First-principles data

Compound & Space group & Functional & Remark & Mixing energy relative to Y5Si2O12 and La5Si2O12 in the C2/m structure [meV/atom] \\
\hline
La4YSi2O12 & Cm, #8 & DFT-PBEsol & doubtful: the cell and its end members may not have kept one structure & 3.148 \\
LaY4Si2O12 & C2/m, #12 & DFT-HSE06 & doubtful: the cell and its end members may not have kept one structure & -5.796 \\